Calculations on a (001) film of Pd<sub>3</sub>AuSn (thickness t ≈ 9 Å (ordered-cell indices)) with hybrid DFT (HSE06) yield a density of states within about 0.2 eV of the Fermi level of 0.356 states/eV per atom. With r²SCAN+rVV10, we obtain for a Sc<sub>2</sub>ZnAl<sub>3</sub>(10-10) slab (space group P6<sub>3</sub>/mmc, hexagonal) (9.2-Å-thick slab) a density of states within about 0.2 eV of the Fermi level of 0.788 states/eV per atom. Calculations on a neutral Cs vacancy in CsBeBr<sub>3</sub> (space group C2/m, monoclinic) (supercell of 40 atoms) with DFT (PBEsol) yield a theoretical widest gap near the Fermi level of 4.828 eV and a theoretical gap between filled and empty levels of 0.000 eV. With DFT-LDA, we obtain for a neutral In vacancy in Y<sub>6</sub>In<sub>2</sub>O (space group Fm-3m, cubic) (supercell of 36 atoms) a density of states within about 0.4 eV of the Fermi level of 0.964 states/eV per atom. With DFT (PBEsol), we obtain for hcp Co (space group P6<sub>3</sub>/mmc, hexagonal) a lattice constant a of 2.452 Å, a lattice constant c of 3.961 Å, a density of 9.489 g/cm³, a mean distance to the nearest neighbour of 2.435 Å and a mean distance from Co to its 12 nearest neighbours of 2.443 Å. In the lab, it shows a = 2.51 Å (hexagonal) and a density of 8.8 g/cm³ (hexagonal, 293 K). With hybrid DFT (HSE06), we obtain for Cs2InCrI6 (space group Fm-3m) (remark: not the ground state) a largest spin moment on one atom of 3.285 μB. With MACE-MPA-0 (machine-learned potential), we obtain for a neutral Cl vacancy in MgInVCl<sub>6</sub> (space group P312, trigonal) (27-atom supercell, elemental reference states) (remark: doubtful: it relaxed to a cell whose proportions differ from the given one's by over 8%) a formation energy of 2.21 eV. Calculations on TaMnPt2 (space group I4/mmm) with PET-OMat-S (machine-learned potential) yield a lowest optical phonon at the zone centre (negative if imaginary) of 102.1 cm⁻¹. Calculations on MoPd<sub>3</sub> (space group I4/mmm, tetragonal) with DFT (r2SCAN) yield a theoretical band gap of 0.00 eV. Calculations on the (110) surface of RbK2H2F (space group I4/mmm) (11.2 Å film) with HLE17 yield a theoretical band gap of 4.03 eV. Calculations on V<sub>2</sub>TaMoS<sub>8</sub> (space group Imm2, orthorhombic) with rev-vdW-DF2 yield a formation energy of -1.07 eV per atom. With r²SCAN+SOC, we obtain for a neutral Au-on-La antisite in Ba<sub>3</sub>LaAu<sub>4</sub> (space group P4/mmm, tetragonal) (32-atom supercell, elemental reference states) (remark: doubtful) a formation energy of 1.77 eV. With DFT (r2SCAN), we obtain for the (110) surface of pyrite-type PbO2 (space group Pa-3) (7.6 Å film) a surface energy of 1.08 J/m². With OFR2, we obtain for Au<sub>7</sub>AgGa<sub>2</sub>Sb<sub>2</sub> (space group I4/mmm, tetragonal) a density of states within about 0.4 eV of the Fermi level of 0.400 states/eV per atom. Calculations on a neutral Cu interstitial in In2AlN3 (space group Cm) (36-atom cell, from the pure elements) with DFT-LDA (remark: doubtful: it includes the strain energy of another functional's geometry) yield a formation energy of 3.45 eV. With optB86b-vdW, we obtain for a Pd<sub>4</sub>Si(100) slab (space group P4/nbm, tetragonal) (11.0-Å-thick slab) (remark: doubtful: it includes the strain energy of another functional's geometry) a surface energy of 2.02 J/m². With hybrid DFT (HSE06), we obtain for PbTe3 (space group P4/nmm) (remark: doubtful: it includes the strain energy of another functional's geometry) a formation energy of -0.10 eV per atom. Calculations on a La<sub>2</sub>Rh<sub>2</sub>Zn(001) slab (space group C2/c, monoclinic) (11.5-Å-thick slab) with r²SCAN+D3(BJ) yield a work function of 3.41 eV. Calculations on a neutral Al-on-Ga antisite (site 2 of 3) in Ga<sub>6</sub>AlAs<sub>7</sub> (space group C2, monoclinic) (supercell of 56 atoms) with DFT (r2SCAN) yield a mean outward shift of the defect site's first shell of neighbours of 0.000 Å and a largest shift of a host atom of 0.003 Å. Calculations on a CrCo<sub>3</sub>(0001) slab (space group P6<sub>3</sub>/mmc, hexagonal) (3.9-Å-thick slab) with DFT (PBEsol) (remark: doubtful) yield a work function of 5.14 eV. With DFT (r2SCAN), we obtain for Hf2Ta3Nb3C8 (space group C2/m) a lattice constant a of 11.04 Å, a lattice constant b of 6.372 Å, a lattice constant c of 6.382 Å and a β of the conventional cell of 125.3 °. Calculations on a neutral Zr vacancy in HfZrMoRh (space group F-43m, cubic) (32-atom supercell, elemental reference states) with SCAN+rVV10 (remark: doubtful: it includes the strain energy of another functional's geometry) yield a formation energy of 5.37 eV. Calculations on a LaZn<sub>4</sub>(100) slab (space group Cmcm, orthorhombic) (12.5-Å-thick slab) with DFT (PBEsol) (remark: doubtful) yield a density of states within about 0.2 eV of the Fermi level of 0.676 states/eV per atom. Calculations on a NbRu<sub>3</sub>(0001) slab (space group P6<sub>3</sub>/mmc, hexagonal) (4.3-Å-thick slab) with HSEsol yield a work function of 4.63 eV. With DFT-LDA, we obtain for a Ba<sub>2</sub>Cu<sub>3</sub>O<sub>5</sub>(100) slab (space group Cmmm, orthorhombic) (5.9-Å-thick slab) (remark: doubtful: it includes the strain energy of another functional's geometry) a surface energy of 1.03 J/m². Calculations on PuRh3 (space group Pm-3m) with hybrid DFT (HSE06) yield a theoretical band gap of 0.00 eV. Experiment gives PuRh3 (Pm-3m) a band gap of 0 eV (AuCu3 type, metallic, no gap). With DFT (PBEsol), we obtain for the (100) surface of Li2PtF6 (space group P42/mnm) (4.6 Å film) an electron affinity of 6.98 eV. With DFT-LDA, we obtain for a Pb<sub>3</sub>SnS<sub>2</sub>Se<sub>2</sub>(110) slab (space group P4/mmm, tetragonal) (11.9-Å-thick slab) an electron affinity of 3.53 eV. With SG4, we obtain for the (001) surface of Ti3TaMo8 (space group Immm) (4.8 Å film) a work function of 3.77 eV. With DFT (PBEsol), we obtain for a neutral Ag vacancy in SrLa<sub>2</sub>Ag<sub>2</sub>Al<sub>7</sub> (space group C2/m, monoclinic) (36-atom supercell, elemental reference states) a formation energy of 1.14 eV. Calculations on a neutral Ga vacancy (site 4 of 4) in Ga<sub>4</sub>Al<sub>3</sub>N<sub>7</sub> (space group Cm, monoclinic) (28-atom supercell, elemental reference states) with r²SCAN+D3(BJ) yield a formation energy of 7.66 eV. Calculations on MnZn (space group Pm-3m, cubic) with DFT (PBEsol) yield a net magnetic moment of 1.40 μB per atom.